Calculated properties

| Compound | Theory | Remark | Shortest Si-Si bond length at the adsorbate/surface interface [Å] |
|---|---|---|---|
| SiI₃ adsorbed on the (110) facet of Mo₅Si₃ with Si as the terminating layer | rev-vdW-DF2 | some starts fell apart, so it may be short-lived | 2.51 |